Within DFT (PBEsol), Cu$_2$O (space group R$\bar{3}$m) is found to have a lowest optical phonon frequency at Γ (imaginary shown as negative) of 72.68 cm^-1.

Ta$_3$W$_3$C$_5$ (space group Cm) was studied in MACE-MPA-0 (machine-learned potential), where its lowest optical phonon frequency at Γ (imaginary shown as negative) equals 73.43 cm^-1.

Within MACE-MPA-0 (machine-learned potential), NaLiMn4S8 (space group F-43m) is found to have a lowest optical phonon frequency at Γ (imaginary shown as negative) of 107.3 cm^-1.

Within r2SCAN meta-GGA, YScAlN$_3$ (space group P3m1) (+1.5% (0001) biaxial strain) is found to have a lowest optical phonon frequency at Γ (imaginary shown as negative) of 142.8 cm^-1.

ordered In$_{0.5}$Al$_{0.5}$Sb (space group P$\bar{4}$m2) (+2.4% strain along [001], no Poisson relaxation) was studied in DFT (PBE), where its lowest optical phonon frequency at Γ (imaginary shown as negative) equals 55.13 cm^-1.

Ge4Sn (space group I-4m2) was studied in DFT (PBEsol), where its lowest optical phonon frequency at Γ (imaginary shown as negative) equals 44.08 cm^-1.

In$_2$CrO$_6$ (space group P$\bar{3}$1m) (uniaxial strain ε = -3% along [0001]) was studied in DFT (PBEsol), where its lowest optical phonon frequency at Γ (imaginary shown as negative) equals -152.6 cm^-1.

Within DFT (PBEsol), WO3 (space group Pm-3m) (-3% uniaxial strain along [110]) is found to have a lowest optical phonon frequency at Γ (imaginary shown as negative) of -291.9 cm^-1.

Within DFT-LDA, cubic perovskite CaTiO$_3$ (at 3 gigapascals) is found to have a lowest optical phonon frequency at Γ (imaginary shown as negative) of -141.9 cm^-1.

Within PET-OMat-S+D3(BJ) (machine-learned potential), beta-GaSe (space group P63/mmc) (+0.8% biaxial strain in the (0001) plane) is found to have a lowest optical phonon frequency at Γ (imaginary shown as negative) of 18.46 cm^-1.

Within DFT (PBEsol), HgZnSeTe (space group P3m1) (at the lattice parameters of CdZnSeTe) is found to have a lowest optical phonon frequency at Γ (imaginary shown as negative) of 29.80 cm^-1.

Within PBE+D3, 2H-Au (+1.6% (11$\bar{2}$0) biaxial strain) is found to have a lowest optical phonon frequency at Γ (imaginary shown as negative) of 18.22 cm^-1.

WMoCuAl$_5$ (space group P4/mmm) was studied in SevenNet-0 (machine-learned potential), where its lowest optical phonon frequency at Γ (imaginary shown as negative) equals 80.82 cm^-1.

Within DFT (PBE), an isolated sheet of GeSe (strained -1% along both in-plane axes) is found to have a lowest optical phonon frequency at Γ (imaginary shown as negative) of 73.93 cm^-1.

Within DFT (PBEsol), ordered Si$_{0.5}$Ge$_{0.5}$ (space group I$\bar{4}$m2) (uniaxial strain ε = +3% along [110]) is found to have a lowest optical phonon frequency at Γ (imaginary shown as negative) of 78.04 cm^-1.

Within MACE-MPA-0 (machine-learned potential), ScVPt2 (space group Amm2) is found to have a lowest optical phonon frequency at Γ (imaginary shown as negative) of 59.93 cm^-1.